{"compound": "SbB2O4F", "space_group": "P32", "method": "r²SCAN", "remark": "without LO-TO splitting", "highest optical phonon frequency at Γ [cm⁻¹]": 1127}
{"compound": "Sr3In(BO3)3", "space_group": "R-3, No. 148", "method": "r²SCAN", "remark": "without LO-TO splitting", "highest optical phonon frequency at Γ [cm⁻¹]": 1316}
{"compound": "Ba3Co2RuO9", "space_group": "Cm, No. 8", "method": "r2SCAN+U", "remark": "without LO-TO splitting", "highest optical phonon frequency at Γ [cm⁻¹]": 721}
{"compound": "CaBi4O9", "space_group": "P2/c, No. 13", "method": "r²SCAN", "remark": "without LO-TO splitting", "highest optical phonon frequency at Γ [cm⁻¹]": 625}
{"compound": "MgV4O9", "space_group": "P4/n, No. 85", "method": "r2SCAN+U", "remark": "without LO-TO splitting", "highest optical phonon frequency at Γ [cm⁻¹]": 1015}
{"compound": "LaMnSbO6", "space_group": "P312, No. 149", "method": "r2SCAN+U", "remark": "without LO-TO splitting", "highest optical phonon frequency at Γ [cm⁻¹]": 691}
{"compound": "BaCr(AsO4)2", "space_group": "C2/m", "method": "r2SCAN+U", "remark": "without LO-TO splitting", "highest optical phonon frequency at Γ [cm⁻¹]": 908}
{"compound": "LiErSe2", "space_group": "R-3m, No. 166", "method": "r²SCAN", "remark": "without LO-TO splitting", "highest optical phonon frequency at Γ [cm⁻¹]": 252}
{"compound": "ZnSeO4", "space_group": "Cmcm", "method": "r²SCAN", "remark": "without LO-TO splitting", "highest optical phonon frequency at Γ [cm⁻¹]": 926}
{"compound": "BaAgInF6", "space_group": "P312", "method": "r²SCAN", "remark": "has imaginary modes; without LO-TO splitting", "highest optical phonon frequency at Γ [cm⁻¹]": 489}
{"compound": "Cu(O2)F", "space_group": "C222_1, No. 20", "method": "r2SCAN+rVV10", "remark": "without LO-TO splitting", "highest optical phonon frequency at Γ [cm⁻¹]": 1192}
{"compound": "YCu2Si2", "space_group": "I4/mmm, No. 139", "method": "r²SCAN", "remark": "without LO-TO splitting", "highest optical phonon frequency at Γ [cm⁻¹]": 448}